PBE+D3(BJ) predicts that AlB2N2P in Cm (-1.5% strain along [001], no Poisson relaxation) has a low-frequency dielectric constant of 9.9.
LDA predicts that InScAsCl in R3m (under 4 GPa pressure) has a theoretical direct gap E_g,dir of 1.316 eV.
GFN1-xTB (tight binding) gives Ga5PAs4 in R3m an average volume per atom of 23.7 Å^3/atom.
PBE gives BeZr2Co5C2 in P4/mbm a cell parameter a of 8.512 Å and a lattice parameter c of 2.995 Å.